compound; system; theory; remark; transition-state energy relative to the separated reactants [eV]
amorphous Si3N4, surface groups: 4.3 NH2/nm² + 4.3 NH/nm²; "reaction Ta(NtBu)(NMe2)3 → TaC10H27N4* (in which the surface's N-Si bond parts; Ta(NtBu)(NMe2)3 = (tert-butylimido)tris(dimethylamido)tantalum), surface cell area 1.16 nm²"; optB88-vdW//r²SCAN+rVV10; "r2SCAN+rVV10 missed its lab check on barriers; its edge-sharing tetrahedra may be unusually reactive; one patch of a glass that a learned potential made; the slab has a lower form"; -0.08
clean (0001) surface of cobalt; "reaction [C2H5O]* + HfCl4 → Cl* + [C2H5O]HfCl3 at a full inhibitor layer of ethanol (bound by EtOH → C2H5O* + ½ H2; 5.4 per nm²), less one molecule per cell,, surface cell area 1.47 nm²"; r²SCAN+rVV10; "not checked against measurements; the reference layer relaxed to a lower form; the top may be a constrained point on the way into the layer"; -0.07